Calculated properties

1. Cd2Ge2AsP3 in C2, monoclinic, -2% uniaxial strain along [100]: HSE06 hybrid DFT longest As–neighbour distance in the first coordination sphere 2.640 angstrom, strain averaged over the two transverse directions 0.607 %